Q: What does r2SCAN+U give for FeAlF6 (R-3)?
A: The mean Fe spin moment together with the spin it induces in its surroundings is 5 Bohr magnetons.

Q: What does r2SCAN give for SrPtS3 (Pnma)?
A: The E_hull is 47 meV per atom, the cohesive energy of the solid is 4.48 eV per atom, the D_calc is 6.08 g cm⁻³ and the ΔHf (incl. SOC) is -1.212 eV per atom.

Task: estimate the r2SCAN+rVV10 result for C7H7N3O (P2_1/c).
Answer: electron effective mass along a 2.9 m₀, electron m* (∥ b) 30 m₀ and effective electron mass along c* 38 m₀

Task: estimate the r2SCAN result for Pd4Pt7In (P-1).
Answer: Pd 4d contribution to N(EF) in states per eV per Pd atom 1.18, Pt 5d contribution to N(EF) in states per eV per Pt atom 1.41, In 5s contribution to N(EF) in states per eV per In atom 0.061 and In 5p contribution to N(EF) in states per eV per In atom 0.13

Q: What does r2SCAN give for MgAuZn (Cmcm)?
A: The dip position in the reflection spectrum is 670 nm and the minimum reflectance of the dip is 68 %.

Task: estimate the r2SCAN result for Ca3Y2NpN6 (C2/m).
Answer: volume per atom 14.7 Å^3/atom

Q: What does r2SCAN give for MgSO4 (Pmn2_1)?
A: The hole effective mass along [100] is 2.9 m₀, the mh* (∥ b) is 2.9 m₀ and the m*h,∥c is 8.5 m₀.

Q: What does r2SCAN give for MgZr6Bi2 (P-62m)?
A: The dip position in the reflection spectrum is 390 nm and the minimum reflectance of the dip is 41 %.